Calculated properties

According to TASK, Cs2OsZnC6N6 [Fm-3m, #225] has a conduction-band effective mass of 1.41 m_e.
According to HISS, YPt2Ag3 [Imm2, #44] has a calculated E_gap of 0.00 eV.
According to r2SCAN, Ca2Pb3O8 [C2/m, #12] has a distance from calcium to the closest atom in its first coordination shell of 2.322 Å and a longest Ca bond length in the first coordination shell of 2.498 Å.
According to HSE06, Dy4Ni4BiSb3 [P-43m, #215] has a total magnetic moment per atom of 1.66 μB/atom.
At the HSE06+D3(BJ) level, GeSnS2Te2 [P3m1, #156] (at the lattice parameters of TiSnS2Te2) shows a density of states N(E) averaged over approximately E_F ± 0.2 eV of 0.241 states/eV per atom.
According to PBEsol, Ru5Ge [P2/m, #10] has a density of states N(E) averaged over approximately E_F ± 0.4 eV of 1.055 states/eV per atom and a max. Γ phonon freq. (computed cell) of 251.7 cm⁻¹.
At the r2SCAN level, Al2HfO5 [C2/c, #15] shows a static ε_r of 16.9.
At the PET-OMAD-S (machine-learned potential) level, Ti2TaNbCu8 [C2/m] shows a min. optical phonon freq. at Γ (imag. as negative) of 74.70 cm⁻¹.
According to r²SCAN+D4, LiSr2AgO4 [P4/mmm] has a volume of 13.7 A^3/atom.
According to r2SCAN, Ti3WN2 [Imma, #74] has a ρ_calc of 8.063 g/cm3, an average nearest-neighbor distance of 2.042 Å, a unit-cell edge length a of 6.021 Å, a b lattice parameter of 6.970 Å, a unit-cell parameter c of 6.978 Å and an avg. NN distance at the W site (3 neighbors) of 2.081 Å.
At the HSE06 level, Ca2ZrO4 [Pbam] shows a calculated minimum direct band gap of 5.486 eV.
At the PET-OMAD-S (machine-learned potential) level, germanium carbide [Iba2, #45] shows a volume of 11.5 A^3/atom.